{"compound": "the asymmetric 35.4° grain boundary (1 -4 1)/(-11 -4 5) (Σ27) in bcc Mo", "method": "PBEsol + Landauer transport", "remark": "the same calculation in r2SCAN missed its lab check; a form of nearly equal energy has another resistance", "RA product [fΩ m²]": 0.908, "mean reflection coefficient for electrons arriving from the (1 4̄ 1) grain [%]": 53.7, "mean reflection coefficient for electrons arriving from the (1̄1 4̄ 5) grain [%]": 53.0, "G/A (Landauer) [×10¹⁵ S/m²]": 0.5877}
{"compound": "the Σ3 (44-5)/(-2-27)[1-10] asymmetric tilt grain boundary in CsCl-type RuAl", "method": "r2SCAN + Landauer transport", "remark": "this method missed its lab check on pure metals' clean boundaries", "RA product [fΩ m²]": 1.57, "mean reflection coefficient for electrons arriving from the (445̄) grain [%]": 68.8, "mean reflection coefficient for electrons arriving from the (2̄2̄7) grain [%]": 67.2, "G/A (Landauer) [×10¹⁵ S/m²]": 0.4337}